GGA-PBE run on ZnSnPSb (space group Pmm2) finished: lowest q = 0 optical phonon frequency ν_opt (minus sign if imaginary) = -70.41 1/cm